Crystal & Space group & Case & Method & Result \\
\hline
ScPb2NbO6 & Pmm2 & +1% uniaxial strain along [010] & GGA-PBEsol & average volume per atom 13.7 Å³/atom \\
Si$_2$GeN$_4$ & P2$_1$/m, No. 11 & (100)-plane biaxial strain: +2.4% & GGA-PBEsol & longest Si–neighbour distance in the first coordination sphere 1.782 Å; lattice strain perpendicular to the (100) planes -1.843 % \\
CSi$_3$ & P-4m2, No. 115 & - & DFT-LDA & DOS within ~0.2 eV of E$_F$ 0.141 states/eV per atom \\
W$_6$Mo & R-3, No. 148 & (0001)-plane biaxial strain: +4.5% & EAM (force field) & average volume per atom 16.8 Å³/atom \\
chalcopyrite MgSiP2 & I-42d & - & GGA-PBE & harmonic mean of the directional hole effective masses 0.343 mₑ \\
In$_4$GaAl$_2$P$_7$ & R3m, No. 160 & under uniaxial strain of -1% in the [0001] direction & GGA-PBE & average electron effective mass 0.15 mₑ \\
InScAl2N4 & P3m1 & +1% biaxial strain in the (10-10) plane & GGA-PBE & harmonic mean of the directional hole effective masses 0.804 mₑ; strain energy 2.123 meV atom⁻¹; average in-plane stress (tensile positive) 2.737 GPa \\
SrCaZn$_4$Bi$_4$ & P2/m, No. 10 & - & GGA-PBEsol & density 7.384 g/cm^3; mean nearest-neighbour (NN) spacing 2.866 Å; lattice constant a 7.607 Å; lattice parameter b 4.585 Å; lattice parameter c 7.902 Å; β (conventional cell) 91.25 ° \\